Calculated properties

| crystal | space group | system | functional | remark | substitutional energy [eV] |
|---|---|---|---|---|---|
| chalcopyrite silver indium telluride | - | point defect Au(Ag), 1/8 substitution | DFT-r2SCAN | - | 0.33 |
| monoclinic InSn2SbSe5 | P21 | point defect Tl(Sn) (2-fold site), 1/8 substitution | DFT-HSE06 | doubtful: it includes the strain energy of another functional's geometry | 0.24 |
| NbAu2 | P6/mmm | Pb substituting for Nb, 1 in 9 | DFT-HSE06 | doubtful | 1.88 |
| Ga8P2As5Sb | Pm | Si substituting for Ga (site 5 of 8), 1 in 16 | DFT-PBEsol | doubtful | 1.07 |
| In4HgSeTe2 | P2/m | Sb substituting for Hg, 1 in 4 | optB86b-vdW | doubtful: it includes the strain energy of another functional's geometry | -0.02 |
| triclinic Sn5Ge6Si5 | P1 | point defect As(Ge) (site 5 of 6), 1/12 substitution | DFT-HSE06 | doubtful: it includes the strain energy of another functional's geometry | 0.45 |
| tetragonal magnesium germanium phosphide | I-42d | point defect In(Mg), 1/10 substitution | AM05 | doubtful: it includes the strain energy of another functional's geometry | 1.46 |
| orthorhombic platinum silicide | - | point defect Pd(Si), 1/16 substitution | r2SCAN+SOC | doubtful: it includes the strain energy of another functional's geometry | 0.00 |
| triclinic VTi2Ta3C6 | P-1 | point defect Hf(Ta) (site 2 of 2), 1/6 substitution | DFT-PBEsol | - | -0.35 |
| trigonal In6Se5S | P3m1 | point defect Cd(In) (site 2 of 6), 1/18 substitution | r2SCAN+D3(BJ)-ATM | - | 1.04 |
| TiSn3S8 | P3m1 | Cl substituting for S (site 7 of 8), 1 in 24 | r2SCAN+D3(BJ) | - | 0.00 |
| rhombohedral Al6PtLa2Si4 | R-3m | point defect Ga(Si) (site 1 of 2), 1/16 substitution | DFT-r2SCAN | - | 0.02 |
| alpha-arsenic tritelluride | - | point defect Co(As) (6-fold site), 1/12 substitution | r2SCAN+rVV10 | - | -0.19 |
| AgSn2As3 | Cc | S substituting for As (site 1 of 3), 1 in 18 | DFT (LDA) | doubtful: it includes the strain energy of another functional's geometry | -0.04 |
| AuSn2 | C2/c | Bi substituting for Sn, 1 in 16 | DFT-r2SCAN | - | 0.17 |
| tetragonal Pt6MnY | P4/mmm | point defect Ag(Pt) (next to 4 Mn and 8 Pt), 1/24 substitution | DFT-HSE06 | - | 0.77 |
| monoclinic AlBa2LiS4 | P21/m | point defect Cl(S) (site 1 of 3), 1/16 substitution | DFT-r2SCAN | - | 1.00 |
| hexagonal Pt3SrSi2 | P63/mmc | point defect Au(Pt) (7-fold site), 1/18 substitution | DFT-PBEsol | - | 1.00 |
| tetragonal Bi4RhLa2 | P-4m2 | point defect Si(Bi) (site 2 of 3), 1/16 substitution | DFT-PBEsol | - | 1.27 |
| ilmenite-type cadmium metastannate | - | point defect C(O), 1/24 substitution | OFR2 | doubtful: it includes the strain energy of another functional's geometry | 7.23 |
| MgCu2SiS2Se2 | C2 | N substituting for S, 1 in 8 | DFT (LDA) | doubtful: it includes the strain energy of another functional's geometry | 1.07 |
| tetragonal Ag2RhMg3 | P4/mmm | point defect Au(Mg) (13-fold site), 1/12 substitution | PET-OMat-S (machine-learned potential) | - | 0.68 |
| CaAs2 | Pnma | Si substituting for As (7-fold site), 1 in 16 | DFT-r2SCAN | - | 1.00 |
| monoclinic InSr2SbO6 | C2/m | point defect N(O) (3-fold site), 1/18 substitution | SevenNet-0 (machine-learned potential) | - | 4.90 |